Simulation summary

stepped silicon (001)-(2×1) surface, rebonded SB edge structure, all other surface sites capped by H, reaction Ge2H6(g) → Ge2H5* + H* (dissociative adsorption) at two neighbouring rebonded atoms at a step's foot (bare Si and bare Si), slab model with a 4.73 nm² lateral cell by RPBE//r2SCAN+rVV10 (remark: r2SCAN+rVV10 missed its lab check on barriers; the saddle may be that of another motion) → transition-state energy relative to the adsorbed state -0.08 eV, transition-state energy relative to the separated reactants 0.00 eV, activation energy of the reverse reaction 2.07 eV, overall reaction barrier, maximum energy rise from any state to a subsequent state 0.07 eV
methylated amorphous SiO₂ with 2.8 × 10¹⁴ Si-CH₃/cm² and 1.4 × 10¹⁴ OH/cm² (SiOCH model), reaction butanal → C4H8O(CH3)* (in which the surface's Si-C bond parts, with what it took from the surface in brackets), 1.45 nm² of surface per supercell by HSE06-D3(BJ)//r2SCAN+rVV10 (remark: r2SCAN+rVV10 missed its lab check on barriers; one patch of a glass that a learned potential made; the slab may have a lower form) → ΔE‡ (from the adsorbed state) 2.83 eV, transition-state energy relative to the separated reactants 1.93 eV
amorphous Ta₂O₅ film surface with an areal OH density of 4.7/nm², reaction O-H* + RuCp2 → O-Ru(C5H5)* + CpH (RuCp2 = bis(cyclopentadienyl)ruthenium), 1.27 nm² of surface per supercell by HSE06-D3(BJ)//r2SCAN+rVV10 (remark: r2SCAN+rVV10 missed its lab check on barriers; one patch of a glass that a learned potential made; the slab has a lower form) → ΔE‡ (from the adsorbed state) 1.57 eV, transition-state energy relative to the separated reactants 0.25 eV
β-Si₃N₄(0001) bearing 6.0 NH₂ groups and 6.0 NH groups per nm², reaction Hf-N-H* + BCl3 → Hf-N-BCl2* + HCl (next cycle's ligand exchange; following N-H* + HfCl4 → N-HfCl3* + HCl and then N-HfCl3* + NH3 → N-HfCl2(NH2)* + HCl and then N-HfCl2(NH2)* + NH3 → N-HfCl(NH2)2* + HCl and then N-HfCl(NH2)2* + NH3 → N-Hf(NH2)3* + HCl; the grafted Hf is bonded to one N and two NH2 of the surface), slab model with a 1.50 nm² lateral cell by rev-vdW-DF2//r2SCAN+rVV10 (remark: r2SCAN+rVV10 missed its lab check on barriers) → activation energy from an intermediate 0.81 eV, transition-state energy relative to the separated reactants -1.62 eV, reverse barrier height with respect to an intermediate 1.23 eV, max(Ej − Ei) over all states i and later states j of the reaction path, including the desorbed state 1.25 eV
α-phase Al₂O₃(0001) surface after hydroxylation, with an areal density of bridging OH of 15.3 nm⁻², reaction O-H* + SiMe3(OEt) → O-SiMe3* + EtOH (first ligand exchange), slab model with a 1.37 nm² lateral cell by rev-vdW-DF2//r2SCAN+rVV10 (remark: r2SCAN+rVV10 missed its lab check on barriers) → transition-state energy relative to the adsorbed state 1.54 eV, transition-state energy relative to the separated reactants 0.80 eV, reverse barrier height with respect to an intermediate 0.15 eV, max(Ej − Ei) over all states i and later states j of the reaction path, including the desorbed state 2.24 eV
hydroxylated wurtzite ZnO(0001) with 5.6 bridging OH/nm², reaction O-H* + WF6 → O-WF5* + HF (first ligand exchange), slab model with a 1.08 nm² lateral cell by HSE06-D3(BJ)//r2SCAN+rVV10 (remark: r2SCAN+rVV10 missed its lab check on barriers; a higher saddle may lie on the way; a more strongly bound state lies off this path; other bonds change too; the polar slab has an unscreened field) → transition-state energy relative to the adsorbed state 1.69 eV
Ge(110) with H termination away from the reaction site, reaction GeH3C4H9(g) → GeH2C4H9* + H* (dissociative adsorption) at two bonded surface atoms (bare Ge and bare Ge), slab model with a 1.36 nm² lateral cell by HSE06-D3(BJ)//r2SCAN+rVV10 with a ωB97M-V cluster correction (remark: r2SCAN+rVV10 missed its lab check on barriers) → transition-state energy relative to the adsorbed state 0.83 eV, transition-state energy relative to the separated reactants 0.14 eV, activation energy of the reverse reaction 2.19 eV, overall reaction barrier, maximum energy rise from any state to a subsequent state 0.83 eV
bridged organosilica glass (SiCOH) with 25% CH₂ and 75% O bridges (simulated as Si₃₂C₁₆O₄₈H₃₂), reaction Si-C + HCl → Si-Cl + H-C of one molecule with one Si-C bond, bond with the minimum transition-state energy among those sampled by r2SCAN on r2SCAN+rVV10 geometries (remark: barely checked against measurements; the glass is a bond-switching model; probably about 0.2 eV too low, to judge by coupled cluster on molecules) → reaction barrier measured from the molecule's most stable state beside the bond 1.41 eV
amorphous silicon oxycarbide with 9% C and no H (modelled as Si42C10O64), reaction Si-O + NH3 → Si-NH2 + H-O of one molecule with one Si-O bond, at one 1.67 Å bond picked for a low transition state, with the attacked Si bonded to 4 O, and the leaving O to 2 Si at an angle of 158° to the bond by PBE0-D3(BJ) on r2SCAN+rVV10 geometries (remark: barely checked against measurements; the glass is a bond-switching model; other bonds change too; probably about 0.2 eV too low, to judge by coupled cluster on molecules; includes the molecule's move from another atom, where it may react more easily) → reaction barrier measured from the molecule's most stable state beside the bond 0.66 eV
H/Si₀.₅Ge₀.₅(100)-(2×1) with 1 H on every dimer atom, reaction Si-H* + HfCl4 → Si-HfCl3* + HCl (ligand exchange on a hydrogen-ended surface), slab model with a 1.22 nm² lateral cell by RPBE//r2SCAN+rVV10 (remark: not checked against measurements; one random arrangement of the alloy) → transition-state energy relative to the adsorbed state 1.78 eV, transition-state energy relative to the separated reactants 2.18 eV, reverse reaction barrier relative to the adsorbed product state 0.22 eV, max(Ej − Ei) over all states i and later states j of the reaction path, including the desorbed state 2.18 eV
clean (110) surface of tungsten, reaction Mo(C6H6)2 → Mo(C6H6)* + C6H6* at a full inhibitor layer of acetic acid (bound by AcOH → C2H3O2* + ½ H2; 7.4 per nm²), less one molecule per cell,, 1.48 nm² of surface per supercell by optB88-vdW//r2SCAN+rVV10 (remark: not checked against measurements; a lower path may exist; a surface atom is drawn up, over an unknown barrier; from a constrained structure, not a true saddle; the inhibitors move aside, over an unknown barrier) → ΔE‡ (from the adsorbed state) 8.38 eV
amorphous WO₃ with 4.1 OH/nm² (model of the native oxide on W), reaction HfCp(OMe)3 → Hf(C5H5)(OMe)2* + OMe* (HfCp(OMe)3 = (cyclopentadienyl)trimethoxohafnium), 1.46 nm² of surface per supercell by ωB97M-V//r2SCAN+rVV10 (remark: r2SCAN+rVV10 missed its lab check on barriers; a lower path may exist; a structure isn't fully relaxed; one patch of a glass that a learned potential made; other bonds change too; the adsorbed molecule has a nearly broken bond) → ΔE‡ (from the adsorbed state) 0.49 eV
amorphous HfO₂ film surface with an areal OH density of 6.7/nm², reaction SiMe3(NMe2) → SiMe3* + NMe2* (with further changes of bonds; SiMe3(NMe2) = (dimethylamino)trimethylsilane), 1.19 nm² of surface per supercell by optB88-vdW//r2SCAN+rVV10 (remark: r2SCAN+rVV10 missed its lab check on barriers; one patch of a glass that a learned potential made) → ΔE‡ (from the adsorbed state) 1.48 eV, transition-state energy relative to the separated reactants 0.30 eV
phosphosilicate glass (P/Si molar ratio 0.125, simulated as Si₃₂P₄O₇₄), reaction P-O + NH3 → P-NH2 + H-O of one molecule with one P-O bond, one typical scissile bond of 1.56 Å, first coordination shell of the attacked P: 4 O, of the leaving O: 1 P and 1 Si subtending 143° by r2SCAN+rVV10 (remark: barely checked against measurements; the glass is a bond-switching model; other bonds change too; probably about 0.2 eV too low, to judge by coupled cluster on molecules; the highest of 2 saddles; the H passes by way of another atom; includes the molecule's move from another atom, where it may react more easily; a higher saddle may lie on the way) → reaction barrier measured from the molecule's most stable state beside the bond 2.07 eV
bare Ru(0001), reaction CHO2* → CHO* + O* at a full inhibitor layer of HCOOH (bound by HCOOH → CHO2* + ½ H2; 7.6 per nm²), 1.57 nm² cell by RPBE//r2SCAN+rVV10 (remark: r2SCAN+rVV10 missed its lab check on layers' densities and losses; a higher saddle may lie on the way) → reaction barrier 2.13 eV
clean platinum (111) surface, reaction H2 → H* + H* (dissociative adsorption), slab model with a 1.07 nm² lateral cell by r2SCAN+rVV10 (remark: this method missed its lab check on barriers; no saddle was found) → reaction barrier referenced to the starting point of the path 0.00 eV